r2SCAN run on TiGa7 (Fm-3m, No. 225), +0.5% (001) biaxial strain finished: DOS within ~0.2 eV of E_F = 0.501 states/eV per atom, E_strained − E_unstrained = 0.351 meV per atom, average of the two in-plane principal stresses (tension taken as positive) = 0.626 GPa
optB88-vdW run on CoAg3 (Pm-3m, No. 221) finished: DOS within ~0.2 eV of E_F = 1.411 states/eV per atom, highest spin magnetic moment among all atomic sites = 1.620 μ_B